{"compound": "TaNb2Ge6", "space_group": "C222", "method": "DFT (LDA)", "calculated energy gap [eV]": 0.00}
{"compound": "Rb2CaZn2S4", "space_group": "C2/m", "method": "DFT-HSE06", "calculated energy gap [eV]": 3.45}